Simulation summary

Crystal & Space group & Functional & Result \\
\hline
Al$_{4}$CdP$_{4}$Se & R3m & BEEF-vdW & harmonic mean of the directional hole effective masses 0.513 mₑ \\
Cd$_{2}$MgSTe$_{2}$ & P3m1 & PBEsol+D3(BJ) & V/N 29.6 Å^3/atom \\
Fe$_{4}$MgZr & F$\bar{4}$3m & MS0 & heat of formation -0.11 eV per atom \\
O$_{4}$Sn$_{3}$Zn & Pmm2 & optB88-vdW & theoretical smallest valence-to-conduction band gap at the same k-point 1.699 eV \\